DFT results

Task: estimate the LAK result for Hf2ZrSiO8 [No. 119].
Answer: calculated direct band gap 4.903 eV

Q: What does PBE+U give for ZnNi2O4 [No. 88]?
A: The magnetic moment is 0.3 Bohr magnetons per atom.

Q: What does GGA-PBE give for Ge3Sn [No. 115]?
A: The shear modulus (VRH average) is 34.42 GPa, the E_VRH is 84.59 GPa, the elastic stiffness c11 is 101.8 GPa, the elastic stiffness c12 is 18.40 GPa, the elastic stiffness c13 is 35.27 GPa and the elastic stiffness c33 is 86.38 GPa.

Q: What does GGA-PBEsol give for ScCu2InO4 [No. 164] ((0001) plane strained biaxially by +2%, remaining dimensions unchanged)?
A: The frequency of the lowest Γ-point optical mode (negative values denote imaginary frequencies) is 47.61 cm⁻¹.

Task: estimate the PBE+D3(BJ) result for VSnS4 [No. 164].
Answer: magnetic moment 0.2 Bohr magnetons per atom

Q: What does GGA-PBE give for Si5C4Ge [No. 8] (-0.5% [100] uniaxial strain)?
A: The N(E) within ~0.2 eV of E_F is 0.095 states/eV per atom, the strain energy is 0.318 meV/atom and the uniaxial stress (tension positive) is -1.748 GPa.

Q: What does GGA-PBE give for lead zirconate titanate 50/50 [No. 25] ((010) biaxial strain, ε = -1%)?
A: The volume is 14 A^3/atom.

Task: estimate the GGA-PBEsol result for Ba3NiTa2O9 [P-3m1].
Answer: calculated electronic band gap 1.4 eV

Task: estimate the SevenNet-0 (machine-learned potential) result for Nb2Se5 [No. 10].
Answer: volume 30 A^3/atom

Q: What does MACE-MPA-0 (machine-learned potential) give for LaMnPS [No. 129] (remark: doubtful: it relaxed to a cell whose proportions differ from the given one's by over 8%)?
A: The volume is 18 A^3/atom.

Task: estimate the r2SCAN+rVV10 result for PtNiCu2Al4 [No. 47].
Answer: N(E) within ~0.2 eV of E_F 0.226 states/eV per atom

Q: What does GGA-PBEsol give for CdHg3Te4 [No. 115]?
A: The frequency of the lowest Γ-point optical mode (negative values denote imaginary frequencies) is 19.58 cm⁻¹.

Q: What does GGA-PBE give for Mg2SSe [No. 123] (+0.75% [110] uniaxial strain)?
A: The conduction-band effective mass is 0.31 mₑ.

Q: What does GGA-PBE give for InAgO [No. 67]?
A: The crystal density is 6.370 g/cm³, the mean distance to the closest neighbouring atom is 2.165 Å, the lattice constant a is 6.420 Å, the lattice constant b is 8.460 Å, the lattice parameter c is 4.582 Å and the Ag-site bond length averaged over the 2 nearest neighbours is 2.087 Å.

Q: What does r2SCAN+rVV10 give for CdMg4S3Se2 [R3m]?
A: The m_h* (harmonic average over directions) is 0.669 mₑ.

Q: What does rSCAN give for TaRu3 [No. 221]?
A: The N(E) within ~0.2 eV of E_F is 1.060 states/eV per atom and the ⟨v_F⟩ is 5.076 10⁵ m/s.

Q: What does GGA-PBEsol give for SiGe [P3m1]?
A: The formation energy per atom is 0.0 eV/atom.

Task: estimate the GGA-PBEsol result for ScInN2 [No. 166] (+1.5% [0001] uniaxial strain).
Answer: mean high-frequency relative permittivity 9.435

Task: estimate the optB88-vdW result for HgGaS2Cl [P2/m] (remark: doubtful: it relaxed to a cell whose proportions differ from the given one's by over 8%).
Answer: volume 24 A^3/atom

Q: What does GGA-PBEsol give for BaCaZr2O6 [No. 44]?
A: The formation energy per atom is -3.4 eV/atom.

Q: What does r²SCAN give for LiAuSb [No. 216]?
A: The volume is 22 A^3/atom.

Task: estimate the GGA-PBEsol result for SnSi5Ge6 [No. 5].
Answer: shortest center-to-vertex distance in the Si coordination polyhedron 2.393 Å and longest Si–neighbour distance in the first coordination sphere 2.436 Å

Task: estimate the DFT-LDA result for Zn2PCl [No. 187].
Answer: formation energy per atom -0.3 eV/atom

Task: estimate the SCAN result for Sn2Pb3Si3 [No. 6] ((001) plane strained biaxially by -2.4%, remaining dimensions unchanged).
Answer: N(E) within ~0.2 eV of E_F 0.372 states/eV per atom

Task: estimate the GGA-PBE result for BiIn2GaS6 [R3].
Answer: formation energy per atom -0.4 eV/atom

Task: estimate the GGA-PBE result for ZrAl8 [No. 139] (using the ZrGa8 cell parameters).
Answer: N(E) within ~0.2 eV of E_F 0.538 states/eV per atom

Task: estimate the GGA-PBE result for Cu2FeGeS4 [No. 42] (under +1.5% shear between [010] and [001]).
Answer: magnetic moment 0.0 Bohr magnetons per atom

Q: What does GGA-PBE give for kappa-Fe3AlC [No. 221]?
A: The crystal density is 6.487 g/cm³, the mean distance to the closest neighbouring atom is 2.032 Å, the lattice constant a is 3.753 Å and the Fe-site bond length averaged over the 2 nearest neighbours is 1.877 Å.
When Fe3AlC (Pm-3m) is measured, a = 3.758 Å (CaTiO3 type).

Task: estimate the rSCAN result for a two-dimensional crystal of BiSbSeTe2 (biaxial strain ε_∥ = +1%).
Answer: conduction-band effective mass 0.11 mₑ

Task: estimate the PET-OMAD-S (machine-learned potential) result for Ta4Ru2C3N3 [No. 189] ((10-10) biaxial strain, ε = -1.5%).
Answer: strain energy 9.727 meV/atom and direction-averaged in-plane stress σ_ip (positive for tension) -10.19 GPa

Task: estimate the r²SCAN result for Ge7C [C2/m] (+2.25% biaxial strain in the (001) plane).
Answer: N(E) within ~0.4 eV of E_F 0.095 states/eV per atom

Q: What does r2SCAN+D3(BJ) give for HfSnSe2Te2 [No. 6] ((100) biaxial strain, ε = +2.4%)?
A: The longest Te–neighbour distance in the first coordination sphere is 2.966 Å and the ε_⊥ (normal to the (100) plane) is -2.722 %.